pristine (010) facet of Pnma NiSi (smallest lattice constant b), surface Ni atom (bonded to 4 Si, and to N of the adsorbate; 0.1 Å above the adsorbate-free surface's top heavy atom) beside intact adsorbed N2O, surface coverage 0.89 nm⁻² by r2SCAN+rVV10 (remark: the thin slab distorts; the surface is metastable, as it has a lower form; at best metastable, as a reacted form is lower; a bond of the surface opens) -> shortest Ni–Si bond length 2.22 angstrom, longest Ni–Si bond 2.33 angstrom, d(Ni–N_ads) 1.93 angstrom